DFT results

GeSiO4 (space group P-3m1) | BLYP | calculated smallest direct gap: 3.708 eV
Mg2SSe (space group P4/mmm), -1.5% uniaxial strain along [110] | GW (G0W0@PBE) | calculated smallest direct gap: 3.619 eV